Simulation summary

Within r²SCAN, Ga diffusion via vacancies in MoP (P-6m2, hexagonal) (on P's site, paired with a vacancy of P) is found to have a Bader charge on Ga at the saddle point of -0.15 e, a transition-state gallium magnetic moment of 0 Bohr magnetons, a relaxation volume at the saddle point of -0.2 Å³, a d_min(Ga-Mo) at the TS of 2.53 Å and a d_min(Ga-P) at the TS of 3.09 Å.
the product complex of the gas-phase ligand exchange CoCl2 + AlI3 → CoClI + AlClI2 (quartet) was studied in r2SCAN-D4//ωB97X-D3(BJ) (remark: not checked against measurements), where its enthalpy at 298 K with respect to the infinitely separated reactants equals -181.1 kJ/mol.
the gas-phase protolysis WO(NH2)2Cl2 + NH3 → WO(NH2)3Cl + HCl was studied in ωB97X-D3(BJ), where its W-N distance (new bond, first product) equals 1.94 Å, its Mayer bond order between the newly bonded W and N atoms in the first product equals 1.21, its Hirshfeld atomic charge of tungsten in product 1 equals 0.76 e, its d(H–Cl) of the new bond in the second product equals 1.28 Å and its Mayer bond order (MBO) of the newly formed H–Cl bond in the second product equals 0.99.
An In atom (with a share of the trapped electrons; neighbours O at 2.18, 2.21, 2.23 and 2.32 Å; nearest metal In at 3.19 Å; 1.69 Å from the defect) at an O vacancy (charge 0; the missing O was bonded to 3 In; nearest metals In at 1.7 Å, In at 2.0 Å, In at 2.3 Å, Ga at 3.0 Å and Ga at 3.5 Å) in a-In–Ga–Zn–O with cation ratio In:Ga:Zn = 3:2:1 was studied in r²SCAN (remark: such values missed their lab check, which had only other elements; a learned potential made the glass), where its QCC C_Q for In-115 equals -107 MHz and its quadrupole asymmetry parameter η equals 0.38.
a parallel-stacked WSi2N4 bilayer at the 50% point between AbBcBbA BcCaCcB and AbBcBbA CaAbAaC (at -2% biaxial strain, sites lettered from the bottom, anions in capitals) was studied in r2SCAN+rVV10 (remark: not checked against measurements), where its total energy relative to AbBcBbA BcCaCcB stacking equals 10.90 meV per unit cell and its vertical distance between the nearest atomic planes of adjacent layers equals 3.071 Å.
the aqueous species TeF4(OH)⁻ (distorted square pyramidal, singlet) was studied in ωB97M-V/SMD//B3LYP-D4 with no outer waters, where its HOMO level equals -10.406 eV, its energy of the lowest unoccupied molecular orbital (which may be diffuse) equals 0.694 eV, its gas-to-solution transfer energy (continuum solvent model) equals -244.1 kJ/mol and its dipole moment in the center-of-mass frame equals 3.05 D.
Within DD-PBE0 on HSE06 geometries, a complex of Mg incorporated on the Al sublattice and Mg incorporated on the Al sublattice (Mg_Al–Mg_Al) in α-Al2O3 (charge 0, spin 1, about Ci symmetry, nucleus: O with 4 Al at 1.85 to 2.00 Å, 2.62 Å from the atom with the most spin, mean of 2 alike) is found to have an isotropic ¹⁷O hyperfine constant A_iso of -1.04 MHz, an anisotropic part b of the ¹⁷O hyperfine interaction (A∥ = a_iso + 2b) of -2.49 MHz, a ¹⁷O quadrupole coupling constant of 2.21 MHz and an atomic spin population (Voronoi partitioning) of 0.024 electrons.
A complex of N in an interstitial position and a substitutional Bi impurity (N_i–Bi_Si) in diamond cubic Si (Fd-3m, cubic) (charge +1, spin 1/2, about Cs symmetry, nucleus: Bi with 4 Si at 2.64 to 2.77 Å, part of the defect, 3.38 Å from the atom with the most spin) was studied in r2SCAN on HSE06 geometries (remark: sensitive to the k-mesh; the isotropic part lacks core polarization), where its isotropic ²⁰⁹Bi hyperfine coupling a equals 3474 MHz and its b for ²⁰⁹Bi (A∥ = a + 2b) equals 64.2 MHz.